Computed values

Crystal	Space group	Case	Functional	Remark	Result
NbCoNiCu	Pmmm, no. 47	-	HSE06	-	mean density of states in a window of roughly ±0.2 eV centred on EF 0.859 states/eV per atom; average vF 2.921 10⁵ m/s; polycrystalline shear modulus in the Voigt-Reuss-Hill approximation 41.97 GPa; E_VRH 118.1 GPa; ν (Hill average) 0.407; longitudinal sound velocity vl (polycrystalline) 5.364 km s⁻¹
ZrPd4Au4	I4/mmm, no. 139	-	TASK	-	mean density of states in a window of roughly ±0.2 eV centred on EF 0.228 states/eV per atom
MgZn2	C2/c	-	WC	-	mean density of states in a window of roughly ±0.2 eV centred on EF 0.237 states/eV per atom
ordered Cd0.8Hg0.2O	I4/m, no. 87	-	SCAN+rVV10	-	mean density of states in a window of roughly ±0.2 eV centred on EF 0.141 states/eV per atom
B2 RuGa	Pm-3m, no. 221	under biaxial strain of +1.5% in the (001) plane, other dimensions fixed	optB88-vdW	-	mean density of states in a window of roughly ±0.2 eV centred on EF 0.996 states/eV per atom; average vF 4.469 10⁵ m/s; elastic strain energy 8.111 meV per atom; average of the two in-plane principal stresses (tension taken as positive) 5.863 GPa
AsTe	Fm-3m, no. 225	ε_[001] = +1%, uniaxial	HSE06	-	mean density of states in a window of roughly ±0.2 eV centred on EF 0.472 states/eV per atom; average vF 16.30 10⁵ m/s; elastic strain energy 0.828 meV per atom; uniaxial stress σ (positive in tension) 1.302 GPa
Fe6CoPt2Mn	P4mm, no. 99	-	r2SCAN	-	mean density of states in a window of roughly ±0.2 eV centred on EF 0.578 states/eV per atom; spin polarisation of the electronic states near the Fermi level -8.44 %; highest spin moment of any atom 3.251 μ_B
NbMoRuCo3	R3m, no. 160	-	PBEsol	-	mean density of states in a window of roughly ±0.2 eV centred on EF 1.590 states/eV per atom; spin polarisation of the electronic states near the Fermi level -5.38 %; highest spin moment of any atom 0.292 μ_B
SnC	P-4m2	-	LDA+SOC	-	mean density of states in a window of roughly ±0.2 eV centred on EF 0.356 states/eV per atom
Mo3S4Te2	P-3m1	-	rev-vdW-DF2	-	mean density of states in a window of roughly ±0.2 eV centred on EF 0.374 states/eV per atom
Co6ZnGe	P4/mmm, no. 123	moments aligned ferromagnetically	mTASK	-	mean density of states in a window of roughly ±0.2 eV centred on EF 0.673 states/eV per atom; spin polarisation of the electronic states near the Fermi level -63.41 %; highest spin moment of any atom 2.220 μ_B
Rh5Sn3	Cmmm, no. 65	(001)-plane biaxial strain: -3.6%	LDA	-	mean density of states in a window of roughly ±0.2 eV centred on EF 0.643 states/eV per atom
Ba2LaRhO6	C2/m	-	PBEsol	-	mean density of states in a window of roughly ±0.2 eV centred on EF 0.397 states/eV per atom; spin polarisation of the electronic states near the Fermi level -90.17 %; highest spin moment of any atom 1.087 μ_B
CaAu2Al	P6_3/mmc, no. 194	-	SCAN	-	mean density of states in a window of roughly ±0.2 eV centred on EF 0.326 states/eV per atom
Ag7Sn	Fmmm	-	PBEsol	-	mean density of states in a window of roughly ±0.2 eV centred on EF 0.250 states/eV per atom
Ag5Au2	I4/mmm, no. 139	under biaxial strain of +2% in the (100) plane, other dimensions fixed	PBEsol	doubtful: the k-mesh, or the interpolation on it, may be too coarse	mean density of states in a window of roughly ±0.2 eV centred on EF 0.244 states/eV per atom